First-principles data

Compound  Space group  System  Functional  Remark  Result
YScIn$_2$N$_4$  P2/m  neutral In vacancy (site 1 of 2), 32-atom cell  PBEsol+SOC  -  net spin magnetic moment per cell 2.942 μB; highest spin magnetic moment among all atomic sites 0.256 μB; largest single-atom μ$_{orb}$ (magnitude) 0.001 μB
MgSiO$_3$ ilmenite  -  substitutional As on the Si site, 1 in 8  PBEsol  -  net spin magnetic moment per cell 1 μB; highest spin magnetic moment among all atomic sites 0.228 μB
ordered W$_{0.25}$Mo$_{0.75}$STe  P$\bar{6}$m2  substitutional Bi on the S site (next to 3 Mo), 1 in 16  LDA (VWN)  doubtful  net spin magnetic moment per cell 0.000 μB; highest spin magnetic moment among all atomic sites 0.000 μB
FeZrBr$_6$  C2/m  substitutional Te on the Br site (site 2 of 2), 1 in 24  rVV10  -  net spin magnetic moment per cell 1 μB
CsClF$_6$  R$\bar{3}$  neutral Li at an interstitial site, 24-atom cell  mTASK  -  net spin magnetic moment per cell 1 μB; highest spin magnetic moment among all atomic sites 0.463 μB
Ti$_3$CoPd$_2$  P4/mmm  neutral Ti-on-Pd antisite defect, 24-atom cell  PBEsol  doubtful  net spin magnetic moment per cell 0.000 μB
In$_6$ReO$_{12}$  R$\bar{3}$  neutral O vacancy (3-fold site), 38-atom cell  r2SCAN  -  net spin magnetic moment per cell 3.97 μB
Ca$_3$VN$_3$  Cmcm  substitutional Co on the vanadium site, 1 in 4  TM  -  net spin magnetic moment per cell 2 μB; highest spin magnetic moment among all atomic sites 1.362 μB
ordered Mg$_{0.625}$Zn$_{0.375}$O  P3m1  neutral Mg vacancy (site 2 of 5), 48-atom cell  PBEsol  doubtful: the moment doesn't fit the electron count, so bands are partly filled on this k-mesh  net spin magnetic moment per cell 1.005 μB; highest spin magnetic moment among all atomic sites 0.060 μB
KP2BiS6  P21  Br substituting for S (site 2 of 6), 1 in 24  PBEsol  doubtful: it relaxed to a cell whose proportions differ from the given one's by over 8%  net spin magnetic moment per cell 1 μB; highest spin magnetic moment among all atomic sites 0.186 μB
stishovite (SiO$_2$)  -  substitutional Na on the Si site, 1 in 16  PBEsol  doubtful: the moment doesn't fit the electron count, so bands are partly filled on this k-mesh  net spin magnetic moment per cell 1.727 μB; highest spin magnetic moment among all atomic sites 0.194 μB
Cu$_6$MnWSe$_8$  P$\bar{4}$m2  substitutional As on the Se site (next to 3 Cu and 1 Mn), 1 in 16  BEEF-vdW  -  net spin magnetic moment per cell 5.001 μB; highest spin magnetic moment among all atomic sites 3.122 μB
Li$_2$MgSi  F$\bar{4}$3m  substitutional Pb on the Li site (next to 4 Li and 4 Si), 1 in 32  r2SCAN  doubtful  net spin magnetic moment per cell 0.250 μB; highest spin magnetic moment among all atomic sites 0.021 μB
NiTl$_2$OsO$_6$  Fm$\bar{3}$m  substitutional In on the Ni site, 1 in 4  SCAN+rVV10  not the ground state  net spin magnetic moment per cell 6.98 μB; highest spin magnetic moment among all atomic sites 1.746 μB
ZrMo$_3$S$_5$Te$_3$  P3m1  neutral S self-interstitial, 36-atom cell  HSEsol  doubtful  net spin magnetic moment per cell 1.796 μB
FeAs$_2$O  Pmc2$_1$  neutral Cu at an interstitial site, 32-atom cell  rVV10  doubtful: the moment doesn't fit the electron count, so bands are partly filled on this k-mesh  net spin magnetic moment per cell 0.632 μB; highest spin magnetic moment among all atomic sites 2.856 μB